Simulation summary

A substitutional Sn impurity at the Sb site (next to 6 Sb) in BiSb3 in No. 160 (1 in 21) was studied in DFT-PBE (remark: doubtful: it includes the strain energy of another functional's geometry), where its ΔE_sub equals -0.03 eV.
A substitutional Se impurity at the P site in Al2NP in No. 21 (under +0.8% of biaxial strain in the (110) plane (on the ordered crystal's own axes), 1 in 8) was studied in DFT-PBE, where its ΔE_sub equals -0.45 eV.
Within DFT-r2SCAN, Al substituting for Sc in InScGa2O6 in R3 (1 in 4) is found to have a ΔE_sub of 1.69 eV.
Within DFT-PBEsol, Cu substituting for Zn (site 2 of 2) in MgCdZn4O6 in Pmm2 (1 in 8) is found to have a ΔE_sub of 2.48 eV.